orthorhombic Ca-Zn-Al compound Ca2Zn2Al (space group #71) | GGA-PBEsol | heat of formation -0.29 eV per atom
monoclinic tin selenide (Sn5Se7) (space group #12) | r²SCAN | heat of formation -0.41 eV per atom
Ge3Si2C (space group P3m1) | SCAN (remark: doubtful: it includes the strain energy of another functional's geometry) | heat of formation 0.34 eV per atom
orthorhombic vanadium molybdenum silicide (V2MoSi) (space group #40) | r2SCAN+SOC | heat of formation -0.52 eV per atom
rhombohedral Cd2Zn3S4Te (space group #160) | r2SCAN+D4 | heat of formation -0.80 eV per atom
hexagonal Ti-In compound Ti5In (space group #189) | LDA (remark: doubtful: it includes the strain energy of another functional's geometry) | heat of formation -0.07 eV per atom
tetragonal tungsten zirconium titanium nitride (WZr4TiN6) (space group #99) | OFR2 (remark: doubtful: it includes the strain energy of another functional's geometry) | heat of formation -1.62 eV per atom
B2Al2NP3 (space group C2) | PET-OMAD-S (machine-learned potential) | heat of formation -0.44 eV per atom
orthorhombic potassium gold selenide (KAuSe) (space group #62) | r²SCAN | heat of formation -0.84 eV per atom
tetragonal lanthanum manganese germanide (LaMnGe) (space group #129) | GGA-PBEsol | heat of formation -0.46 eV per atom
rhombohedral ordered Mg0.5Zn0.5Se (space group #160) | r²SCAN | heat of formation -1.14 eV per atom
tetragonal Sn2Pb4SiO8 (space group #119) | GGA-PBEsol | heat of formation -1.53 eV per atom
monoclinic lithium tin magnesium telluride (Li2SnMg2Te4) (space group #12) | r²SCAN | heat of formation -0.79 eV per atom
tetragonal Ti-Nb-Rh compound TiNb2Rh3 (space group #123) | r2SCAN+rVV10 | heat of formation -0.58 eV per atom
rhombohedral ordered ZrS1.75Te0.25 (space group #160) | HSE06 | heat of formation -1.65 eV per atom
rhombohedral Ga4BAs5 (space group #160) | optB88-vdW (remark: doubtful: it includes the strain energy of another functional's geometry) | heat of formation -0.14 eV per atom
rhombohedral Ta-Mo compound TaMo4 (space group #166) | GGA-PBEsol | heat of formation -0.10 eV per atom
tetragonal zirconium telluride (Zr3Te2) (space group #139) | HSE06+D3(BJ) | heat of formation -0.92 eV per atom
tetragonal LaAlPAs (space group #115) | GGA-PBEsol | heat of formation -0.55 eV per atom
Rb2AuI (space group R-3m) | SG4 | heat of formation -0.74 eV per atom
Sc2GaAlN4 (space group I-4) | LDA (remark: doubtful: it includes the strain energy of another functional's geometry) | heat of formation -1.51 eV per atom
triclinic SiGe3N4O2 (space group #1) | GGA-PBEsol | heat of formation -0.90 eV per atom
monoclinic Cu2ZnGeSeS2Te (space group #8) | r²SCAN | heat of formation -0.42 eV per atom
rhombohedral barium hafnium telluride (BaHfTe3) (space group #167) | MACE-MPA-0 (machine-learned potential) | heat of formation -1.13 eV per atom